Ba2Cr2F11Rb in I4/mmm by r²SCAN+U → formation energy -3.55 eV/atom
AsBa3I3 in I4132 by r²SCAN+rVV10 → magnetic moment 0.00 μB/atom
FFeH2O2 in C2221 by r2SCAN meta-GGA → density 2.84 g/cm³, energy above competing phases 77 meV/atom, cohesive energy 4.15 eV/atom
HfFe4As2 in P42/mnm by r2SCAN meta-GGA → density 9.42 g/cm³, energy above competing phases 91 meV/atom, cohesive energy 4.67 eV/atom, states at Fermi level 0.59 per eV per atom
CoF6PdTl2 in P4/mmm by r²SCAN+U → density 7.59 g/cm³, energy above competing phases 6 meV/atom
Cu2Fe2S3 in Cmcm by r²SCAN+rVV10 → volume 19.2 Å³/atom
CrF6Hf in I4/mmm by r²SCAN+U → calculated least direct gap 2.07 eV
Cs4Ni3PtO8 in Cm by r2SCAN meta-GGA (remark: the magnetic order is undecided) → magnetic moment 0.00 μB/atom
Ti2TaC2 in Fddd by r2SCAN meta-GGA → magnetic moment 0.00 μB/atom
BaPb3Pd5 in Cmcm, spin-paired calculation by r2SCAN meta-GGA → density 10.37 g/cm³, cohesive energy 3.87 eV/atom, states at Fermi level 0.44 per eV per atom
Cs2CdV2O6Cl2 in Cm by r2SCAN meta-GGA → formation energy -2.31 eV/atom
FHfLaN2 in I4/mcm by HSE06 hybrid DFT → formation energy -2.04 eV/atom
CuF6Fe in P42nm by a learned potential, on a structure that the potential relaxed and DFT didn't → volume by a learned potential, on a structure that it relaxed and DFT didn't 11.53 Å³ per atom, formation energy by a learned potential, on a structure that it relaxed and DFT didn't -1.961 eV per atom, energy above rivals by a learned potential, on a structure that it relaxed and DFT didn't 29 meV per atom
TlAgTe in P63/mmc by r²SCAN+rVV10 → calculated band gap 0.00 eV
RbC3F in R-3m by r²SCAN+rVV10 → density 3.12 g/cm³, cohesive energy 6.03 eV/atom
Fe4Si2Zr in Cmmm by r2SCAN meta-GGA → formation energy -0.34 eV/atom
Li5MnN2 in P6/mmm by r2SCAN meta-GGA → formation energy -0.47 eV/atom
As2CsNa5 in P-3m1 by r²SCAN+rVV10 → volume 29.5 Å³/atom
B6CuSi in C2/m by HSE06 hybrid DFT → calculated least direct gap 1.54 eV
F6SiSr in R-3m by DFT (PBE) → magnetic moment 0.00 μB/atom
Ag3Bi2LiO6 in P6322 by r2SCAN meta-GGA → electronic permittivity by r2SCAN 6.60
CoLa5Si2 in Fmmm by r2SCAN meta-GGA → density 6.07 g/cm³, cohesive energy 4.63 eV/atom, states at Fermi level 0.86 per eV per atom
BiHoSn in Cmcm by r²SCAN+rVV10 → formation energy -0.66 eV/atom
CoFeGaGe in F-43m by r2SCAN meta-GGA → volume 11.9 Å³/atom
CN2O2Y2 in P-3m1 by r²SCAN+rVV10 → density 4.30 g/cm³, energy above competing phases -65 meV/atom, cohesive energy 6.97 eV/atom
Co(OH)2F in P212121 by r²SCAN+U+rVV10 → formation energy -1.35 eV/atom
AlCuMg2Se4 in Pmn21 by r2SCAN meta-GGA → density 3.95 g/cm³, energy above competing phases 16 meV/atom, cohesive energy 3.72 eV/atom
AgBiOS in Pcca by r²SCAN+rVV10 → density 8.51 g/cm³, energy above competing phases -8 meV/atom, cohesive energy 3.67 eV/atom
Ca2Na3Ru2Si2 in I4/mmm by r2SCAN meta-GGA → shear modulus 18 GPa, Young's modulus 44 GPa
Cu2KSe2 in I4/mmm by r²SCAN+rVV10 → formation energy -0.64 eV/atom
Ca2RuO3Br in Cmcm by r²SCAN+rVV10 → calculated band gap 0.83 eV
NiHAsO4·H2O in Cmc21 by r²SCAN+U → magnetic moment 0.00 μB/atom